crystal, system, theory, remark, "log10 of the Eyring rate per bond in s⁻¹ (80 °C, 1 mol/L of etchant)"
aqueous oxidation of the Si-Si bond of SiH(OH)-SiH2 in the ring SiH(OH)(SiH2)4 (a cluster model of amorphous silicon) by H2O2, "with 3 extra water molecules treated explicitly, 1 mol L⁻¹ etchant, oxidation via a multistep mechanism", r²SCAN-D4/SMD//B3LYP-D4, this method missed its lab check; the change with temperature is unreliable, 3.2